Calculated properties

When wurtzite SiC (starting from the wurtzite structure) is calculated with SevenNet-0 (machine-learned potential), the total-energy difference E − E_R3m is 5.61 meV per atom.